DFT results

formula & space group & case & functional & remark & result \\
\hline
Ge9C & R3m & - & LDA & - & density of states within about 0.2 eV of the Fermi level 0.068 states/eV per atom \\
NbTaTi$_{3}$ & C2/m & (110) slab, 6.4-Å-thick slab & BEEF-vdW & - & density of states within about 0.2 eV of the Fermi level 1.636 states/eV per atom \\
SnTi$_{2}$ZrSe$_{8}$ & C2/m & two-dimensional structure, 2-layer & MGGAC & doubtful: the cells may differ in a second way, such as a distortion that only some of them made, so their differences needn't come from the stated change & density of states within about 0.2 eV of the Fermi level 0.066 states/eV per atom \\
U2W & I4/mmm & - & HSE12s & - & density of states within about 0.2 eV of the Fermi level 1.538 states/eV per atom; mean Fermi velocity 2.995 10⁵ m/s \\
RuNb$_{2}$Te$_{4}$ & C2/m & (110) slab, 7.1-Å-thick slab & r²SCAN & - & density of states within about 0.2 eV of the Fermi level 0.515 states/eV per atom \\
Y$_{3}$Ge$_{2}$ & P4/mbm & (101) slab, 3.7-Å-thick slab & AM05 & - & density of states within about 0.2 eV of the Fermi level 1.284 states/eV per atom \\
Sn$_{2}$CuCo & P$\bar{6}$m2 & (11$\bar{2}$0) slab, 6.0-Å-thick slab & HSE06 & - & density of states within about 0.2 eV of the Fermi level 0.420 states/eV per atom; spin polarisation near the Fermi level 24.73 %; largest spin moment on one atom 1.784 μB \\
Ru3RhAl4 & P4/mmm & (110) surface, 6.3 Å film & PBEsol & - & density of states within about 0.2 eV of the Fermi level 0.903 states/eV per atom \\
VWRu & - & (100) film, about 8 Å thick & r²SCAN & - & density of states within about 0.2 eV of the Fermi level 0.904 states/eV per atom \\
PtNi & - & slab cut parallel to the (001) plane, roughly 8 Å in thickness, outermost Ni sites occupied by Ru & r²SCAN & doubtful & density of states within about 0.2 eV of the Fermi level 0.862 states/eV per atom \\
ordered Hf$_{2}$Sn$_{0.5}$Ge$_{0.5}$ & P4/mcc & (101) slab, 6.3-Å-thick slab & PBEsol & - & density of states within about 0.2 eV of the Fermi level 0.953 states/eV per atom \\
La2Rh2In & P4/mbm & (100) surface, 11.4 Å film & HSE06 & - & density of states within about 0.2 eV of the Fermi level 0.482 states/eV per atom \\